Calculated properties

Compound	Space group	System	Theory	Remark	Result
Al(CH3)2F* fragmentation step giving Al(CH3)F* + CH3* on an W(110) slab	-	-	optB88-vdW//rev-vdW-DF2	this method puts whole depositions too far uphill; a bond is so stretched that an adsorbate may be little more than its pieces	reaction energy E_rxn, non-interacting separate adsorbates -0.45 eV
diamond cubic Si	Fd-3m	C_i–Pt_Si complex, charge -1, spin 1/2, about Cs symmetry, nucleus: C with 3 Si at 1.81 to 1.87 Å, part of the defect and with the most spin	DD-PBE0 on HSE06 geometries	-	A_iso(¹³C) 45.7 MHz; ¹³C anisotropic hyperfine parameter b (A∥ = a + 2b) 46.1 MHz; spin density integrated over the atom's Voronoi cell 0.529 electrons
Ru	P63/mmc	point defect Ag_Ru	r²SCAN	not checked against measurements	dissolution energy of Ag, referenced to bulk Ag 2.00 eV
bare Mo(110) surface	-	C atom (bonded to H, 2 C and Hf; one of 5 alike) of intact adsorbed HfCp(NMe2)3, coverage = 0.89/nm2	RPBE ΔSCF on r²SCAN+rVV10 geometries	its lab check passed, but had no case like this; the hole is probably overscreened in this small cell; a charge-transfer final state, so the main line may lie higher	C 1s binding energy (referenced to the Fermi level, calibrated to one measured line) 285.21 eV
Co(tmeda)Cl2 adsorbed on Co(0001)	-	tmeda: tetramethylethylenediamine	optB88-vdW//rev-vdW-DF2	the same calculation in rev-vdW-DF2 missed its lab check on binding energies; a bond is so stretched that an adsorbate may be little more than its pieces; some starts fell apart, so it may be short-lived	ΔG of adsorption at 200 °C and a pressure of 10 Pa, harmonic adsorbate model -1.58 eV; ΔG of adsorption at 300 °C and a pressure of 10 Pa, harmonic adsorbate model -1.27 eV; ΔG of adsorption at 400 °C and a pressure of 10 Pa, harmonic adsorbate model -0.97 eV
gaseous ZnCpMe	-	-	PBE0-D3(BJ)	-	closest Zn-C separation between the central atom and its ligands 1.927 Å; upper end of the range of central Zn to ligand C distances 2.261 Å; IAO atomic charge at the Zn center 1.37 e; Bader charge of the central Zn atom 0.88 e
Ta on W's site beside O on Se's site in free-standing monolayer 2H-WSe2	-	-	HSE06	not checked against measurements	complex binding energy for neutral defects (energy cost of separating the pair) 0.32 eV
parallel-plate capacitor of wurtzite-type Al0.67Sc0.33N(0001) with both Al(111) plates grounded	-	8 cation planes thick, ordered alloy with zigzag chains of the rarer cation, fcc Al strained to fit the film, abrupt single-domain model, with 2/3 N added for each outermost cation at its top interface	PBEsol on r²SCAN+rVV10 geometries	not checked against measurements; an electrode reconstructed; such voltages were far off in lab checks, mostly with the wrong sign	built-in voltage Vbi (top minus bottom electron barrier, D = 0) -0.03 V
ScGe	Cmcm	-	RPBE	not checked against measurements	electron-phonon coupling constant λ 0.268; a-axis transport EPC constant 0.281; λtr (∥ b) 0.269; c-axis transport electron–phonon coupling constant 0.312; logarithmic mean phonon energy, ω_log 18.3 meV
Ir(111) with a quarter monolayer of O adsorbed at fcc hollows in a (2×2) pattern	-	F atom (bonded to C; one of 5 alike) of intact adsorbed hexafluorobutadiene, coverage = 0.98/nm2	PBEsol ΔSCF on r²SCAN+rVV10 geometries	its lab check passed, but had no case like this; at best metastable, as a reacted form is lower; a bond of the surface opens	F 1s binding energy (referenced to the Fermi level, calibrated to one measured line) 686.04 eV
amorphous InGaZnO4 (cooled at 3 K/ps)	-	O atom (bonded to 1 Ga and 2 Zn; 3.88 Å from the defect) at an O vacancy holding one H (charge +1; as H on metal; the missing O was bonded to 1 Ga and 3 Zn; nearest metals Ga at 1.8 Å, Zn at 1.9 Å, Zn at 2.9 Å, Zn at 3.1 Å and Ga at 3.3 Å)	r²SCAN	not checked against measurements; a learned potential made the glass; includes a lasting rearrangement of the glass; without the cell's charged background, about 0.2 eV higher per unit of positive charge; with the core hole its sign may differ	initial-state O 1s core-level shift (CLS) from the mean O binding energy in the defect-free film -0.05 eV; initial-state oxygen 1s core-electron binding energy minus that of the same atom without the defect 0.01 eV
gas-phase dissociative ionization e⁻ + AlMe(OSiMe3) → Al(OSiMe3)⁺ + CH3 + 2 e⁻	-	-	ωB97M-V//ωB97X-D3(BJ)	not checked against measurements	thermochemical threshold Eth(0 K) 9.89 eV
third transition state in the aqueous cleavage of the Si-N bond of Si(NH2)3-N(CH3)2 (a cluster model of SiCN) by water (helped by H3PO4)	-	3 further explicit waters, etchant at 1 mol/L, associative path; at this point: Si-O forms and H transfer	B3LYP-D4/C-PCM	-	Si–N_LG distance (LG: leaving group) 1.984 Å; magnitude of the imaginary frequency ν‡ 144 cm-1; d(Si–O) of the forming bond 2.406 Å; angle of the bond being formed to the leaving-group bond 96 deg
amorphous InGaZnO_x (In/Ga/Zn molar ratio 2/1/1)	-	In atom (bonded to 6 O; 3.92 Å from the defect) at interstitial H (charge -1; as a hydroxyl; nearest metals Ga at 2.4 Å, In at 2.5 Å, In at 2.6 Å, Zn at 2.7 Å and In at 3.0 Å)	r²SCAN	not checked against measurements; a learned potential made the glass; it may ionize in a larger cell; metals trap two of the electrons, and in HSE06 such forms are almost never as stable as charge +1; without the cell's charged background, about 0.2 eV higher per unit of positive charge; with the core hole its sign may differ	initial-state In 1s core-level shift (CLS) from the mean In binding energy in the defect-free film -0.04 eV; initial-state indium 1s core-electron binding energy minus that of the same atom without the defect -0.14 eV
Pca2_1 ZrO2 with 12.5 cat.% Y filling consecutive cation layers one by one along the a axis and compensating V_O on 3.12% of O sites	-	mechanically free Zr28Y4O62 cell, single-domain switching by way of Pbcm, oxygen traversing the cation layers	HSE06 on r²SCAN+rVV10 geometries	the polar phase is strongly distorted; includes an atom's hop to another site	calculated bandgap (at the transition state) 4.9 eV
AlMe3 adsorbed on 4H-SiC(0001), with one OH on each top Si atom	-	molecular adsorption, coverage 1.02 nm⁻²	CCSD(T)-corrected RPA+rSE//r²SCAN+rVV10	not checked against measurements; an idealized termination; counts from the monomer, though the vapour can be largely dimers	E_ads (negative for stable adsorption) -0.70 eV